| Formula | Case | Method | Remark | Result |
|---|---|---|---|---|
| crystalline silicon (Fd-3m) with 7.7×10²⁰ cm⁻³ of boron impurities occupying 1.56% of the lattice sites | without spin-orbit coupling, periodic arrangement of neutral dopant atoms, undoped bulk r2SCAN cell dimensions | TASK on r²SCAN geometries | the same calculation in HSE06 missed its lab check | calculated shift in band-gap energy when the undoped host is given as many holes, balanced by a uniform negative background charge 0.017 eV; optical mass m_opt with the acceptors replaced by host atoms and jellium at the same hole count 0.333 mₑ; unscreened plasma energy E_p of the host crystal with the same hole density compensated by jellium instead of dopant ions 1.79 eV |
| As-doped Si3Ge (P-4m2, 1.5×10²¹ cm⁻³, 4.17% of Si sites substituted) | ordered alloy, periodic array of neutral dopants, site beside 2 Si and 2 Ge, at the undoped r2SCAN lattice, site symmetry mm2, no spin-orbit coupling | HSE06 on r²SCAN geometries | this method missed its lab check; another form is close in energy, and other methods may prefer it | calculated E_g(charged) − E_g(neutral) for the undoped host with as many extra electrons in jellium -0.058 eV |
| Al-doped 3C-SiC (F-43m) with 3.12% of the Si sites substituted (1.5×10²¹ cm⁻³) | without spin-orbit coupling, periodic arrangement of neutral dopant atoms, undoped bulk r2SCAN cell dimensions | TASK on r²SCAN geometries | the same calculation in HSE06 missed its lab check | calculated shift in band-gap energy when the undoped host is given as many holes, balanced by a uniform negative background charge 0.041 eV; optical mass m_opt with the acceptors replaced by host atoms and jellium at the same hole count 0.678 mₑ; unscreened plasma energy E_p of the host crystal with the same hole density compensated by jellium instead of dopant ions 1.75 eV |
| InAs:Sn (F-43m, N_Sn = 5.6×10²⁰ cm⁻³, 3.12% of In sites) | neutral dopants in a periodic supercell, lattice constants fixed at the undoped r2SCAN+rVV10 values, without SOC | TASK on r²SCAN geometries | the same calculation in HSE06 missed its lab check | calculated E_g(charged) − E_g(neutral) for the undoped host with as many extra electrons in jellium -0.019 eV |
| Hf-doped InGaZnO4 (R3m, 11.1% of In sites substituted, 1.4×10²¹ cm⁻³) | crystal with separate Ga and Zn layers, neutral dopants in a periodic supercell, undoped r2SCAN lattice parameters, C_s site symmetry, without SOC | r2SCAN | the same calculation in HSE06 missed its lab check; another form is close in energy, and other methods may prefer it | calculated E_g(charged) − E_g(neutral) for the undoped host with as many extra electrons in jellium -0.002 eV; shift of the absorption edge to higher energy in the dopant-free host with the same number of extra electrons in jellium 1.355 eV; optical effective mass m*_opt of the dopant-free host with as many extra electrons and a uniform neutralizing background 0.465 mₑ; Drude plasma frequency of the pristine host with the same electron concentration and a uniform compensating background 2.01 eV |
| Ge-substituted GaN (P63mc, Ga-site dopant fraction 6.25%, dopant concentration 2.7×10²¹ cm⁻³) | without spin-orbit coupling, periodic arrangement of neutral dopant atoms, undoped bulk r2SCAN cell dimensions | HSE06 on r²SCAN geometries | this method missed its lab check | calculated E_g(charged) − E_g(neutral) for the undoped host with as many extra electrons in jellium -0.260 eV; shift of the absorption edge to higher energy in the dopant-free host with the same number of extra electrons in jellium 2.071 eV; optical effective mass m*_opt of the dopant-free host with as many extra electrons and a uniform neutralizing background 0.590 mₑ; Drude plasma frequency of the pristine host with the same electron concentration and a uniform compensating background 2.53 eV |
| SiGe:Ga (F-43m, N_Ga = 2.2×10²⁰ cm⁻³, 0.926% of Si sites) | long-range-ordered alloy, regularly spaced neutral dopants, constrained to the pristine r2SCAN cell, no SO coupling | TASK on r²SCAN geometries | the same calculation in HSE06 missed its lab check | calculated shift in band-gap energy when the undoped host is given as many holes, balanced by a uniform negative background charge 0.005 eV; optical mass m_opt with the acceptors replaced by host atoms and jellium at the same hole count 0.264 mₑ; unscreened plasma energy E_p of the host crystal with the same hole density compensated by jellium instead of dopant ions 1.06 eV |
| Si3Ge (P-4m2) with As on 6.25% of the Ge sites (7.5×10²⁰ cm⁻³) | ordered alloy, periodic array of neutral dopants, at the undoped r2SCAN lattice, no spin-orbit coupling | r2SCAN | the same calculation in HSE06 missed its lab check | calculated E_g(charged) − E_g(neutral) for the undoped host with as many extra electrons in jellium -0.001 eV |